| Formula | Space group | Case | Theory | Remark | Result |
|---|---|---|---|---|---|
| Zr5Ga4 intermetallic | P6_3/mcm | Na incorporated on the Zr sublattice (14-fold site), 1-in-20 replacement | PBEsol | - | substitutional energy 2.1 eV |
| HfSnSe2Te2 | P3m1 | I incorporated on the Te sublattice (next to 3 Sn), 1-in-8 replacement | mBEEF | doubtful: it includes the strain energy of another functional's geometry | substitutional energy -0.5 eV |
| purple plague (AuAl2) | - | Ga incorporated on the Au sublattice, 7.69% Ga-doped | r2SCAN | - | unit-cell parameter a 6.010 Å; average bond length at the dopant site (8 nearest neighbors) 2.634 Å; per-atom volume change ΔV/V_0 -0.051 % |
| Ti2V2GaS8 | Imm2 | (110) surface, 14.5 Å film | r2SCAN | - | average nearest-neighbor distance ⟨d_NN⟩ 2.312 Å; distance between the top and bottom atomic planes of the slab 12.76 Å; minimum atomic pair distance r_min 2.239 Å |
| FeCoNi10 intermetallic | C2/m | - | MEAM (force field) | - | isotropic shear modulus μ (Hill approximation) 87.50 GPa; Young's modulus E in the Hill approximation 227.2 GPa; highest Γ-point phonon frequency of the simulation cell 313.4 cm^-1; energy relative to the composition-weighted average of CoNi5 and FeNi5 in their Cmmm forms 14.54 meV/atom; Voigt-Reuss-Hill Poisson ratio ν_VRH 0.298; isotropic aggregate V_P 5.885 km s⁻¹ |
| Ti2Ir2Au intermetallic | P4/mbm | neutral Ir interstitial, cell size N_atoms = 30 | r2SCAN+D3(BJ)+SOC | - | D(E) averaged from about 0.4 eV below to about 0.4 eV above E_F 0.528 states/eV per atom |
| FeAl3Si2 | Pbcn | As substituting for Si, 1 in 8 | r2SCAN+rVV10 | - | D(E) averaged from about 0.4 eV below to about 0.4 eV above E_F 0.227 states/eV per atom |
| Ga2GeBi | I-42d | - | HISS | - | D(E) averaged from about 0.4 eV below to about 0.4 eV above E_F 0.429 states/eV per atom |
| AgCuIn4 | Cccm | - | PBEsol | - | D(E) averaged from about 0.4 eV below to about 0.4 eV above E_F 0.350 states/eV per atom |
| Ba2CuGa3Ge4 | P-4m2 | neutral H interstitial, 30-atom cell | HSE06 | - | D(E) averaged from about 0.4 eV below to about 0.4 eV above E_F 0.238 states/eV per atom |
| Ta2ReS5Se | Cm | 2D slab, layer number N = 1 | LDA | - | D(E) averaged from about 0.2 eV below to about 0.2 eV above E_F 0.422 states/eV per atom |
| Sr2Ni | P-1 | - | PBEsol | - | D(E) averaged from about 0.4 eV below to about 0.4 eV above E_F 0.947 states/eV per atom |
| IrCo7Ni2 intermetallic | C2/m | (100) slab, thickness t = 6.2 Å | HISS | doubtful | workfunction 4.5 eV |
| In5SbTe9 | P31m | - | mBEEF | - | D(E) averaged from about 0.4 eV below to about 0.4 eV above E_F 0.234 states/eV per atom |
| vanadium manganese bromide V2MnBr6 | C2/m | neutral Br vacancy (next to 1 Mn and 2 V), cell size N_atoms = 27 | HSEsol | not the ground state | calculated maximum bandgap in the neighbourhood of the Fermi energy 1.740 eV; calculated E_gap (HOMO-LUMO) 1.740 eV; total spin moment per cell 34 Bohr magnetons; maximum local spin moment 4.676 Bohr magnetons |
| Rh2Ga5 intermetallic | C2/c | - | PBEsol | - | unit-cell parameter a 13.00 Å; lattice parameter b 4.738 Å; length of lattice vector c 7.289 Å; ρ 8.421 g/cm3; average nearest-neighbor distance ⟨d_NN⟩ 2.494 Å; β angle of the conventional unit cell 103.0 deg |
| Li2NiO6I | R3 | Pt incorporated on the Ni sublattice, 1-in-4 replacement | LDA | doubtful: it includes the strain energy of another functional's geometry | substitutional energy 0.1 eV |
| tantalum niobium tungsten sulfide TaNb2WS8 | Imm2 | neutral S vacancy (site 3 of 4), 24 atoms per supercell, pure elements as reference | r2SCAN+D3(BJ)-ATM | - | formation enthalpy 2.6 eV |
| strontium cobalt copper phosphide Sr2CoCuP2 | P-6m2 | - | HSE06 | doubtful: the run may have ended in a false, metastable or unconverged electronic or spin state | D(E) averaged from about 0.2 eV below to about 0.2 eV above E_F 0.209 states/eV per atom; spin polarisation near the Fermi level -72.78 %; maximum local spin moment 1.942 Bohr magnetons |
| CaMnF6 | Fm-3m | (001) surface, 4.0 Å film | PBEsol | - | surface energy σ 0.3 J m-2 |
| BaPdZnSb2 | P4/nmm | (110) surface, 7.1 Å film | HSE03+SOC | - | D(E) averaged from about 0.2 eV below to about 0.2 eV above E_F 0.346 states/eV per atom |
| NaLiZnSe2 | C2/m | (010) surface, 4.0 Å film | SevenNet-0 (machine-learned potential) | - | surface energy σ 0.3 J m-2 |
| cobalt selenide Co9Se8 | I4/mmm | - | PBEsol | - | D(E) averaged from about 0.4 eV below to about 0.4 eV above E_F 0.533 states/eV per atom |
| ordered PtS1.5Se0.5 | Cm | 2D slab, 2 monolayers | r2SCAN+D3(BJ)+SOC | doubtful | ionization potential (IP) 6.1 eV |
| Mn2Zn5Ga intermetallic | Pbam | - | r2SCAN | - | D(E) averaged from about 0.4 eV below to about 0.4 eV above E_F 0.382 states/eV per atom; spin polarisation near the Fermi level -34.27 %; maximum local spin moment 3.523 Bohr magnetons |
| Mg3Hf3Zr | P63/m | (0001) surface, 12.3 Å film | r2SCAN+SOC | - | workfunction 4.1 eV |
| CaCuBi intermetallic | Pnma | (010) slab, thickness t = 9.2 Å | PBEsol | - | average nearest-neighbor distance ⟨d_NN⟩ 2.773 Å; distance between the top and bottom atomic planes of the slab 7.297 Å; minimum atomic pair distance r_min 2.697 Å |
| ordered Ga0.5Al0.5As0.5Sb0.5 (010) | Cm | thickness t = 5.3 Å | PET-MAD-S 1.6 (machine-learned potential) | - | surface energy σ 0.2 J m-2 |
| tetra-auricupride (AuCu) | - | Li incorporated on the Au sublattice, 1-in-16 replacement | HSE06 | - | D(E) averaged from about 0.4 eV below to about 0.4 eV above E_F 0.235 states/eV per atom |
| InAl4P4As | R3m | neutral As vacancy, 40-atom cell | r2SCAN+D3(BJ)-ATM | doubtful: the moment doesn't fit the electron count, so bands are partly filled on this k-mesh | total spin moment per cell 0.778 Bohr magnetons; maximum local spin moment 0.077 Bohr magnetons |
| 2H-WSe2 | - | Ge incorporated on the W sublattice, 1-in-18 replacement | r2SCAN+rVV10 | doubtful: it includes the strain energy of another functional's geometry | substitutional energy 4.1 eV |
| Mg2Sc3Ni2 intermetallic | Cmmm | (110) slab, thickness t = 7.2 Å | PBEsol | - | surface energy σ 1.4 J m-2 |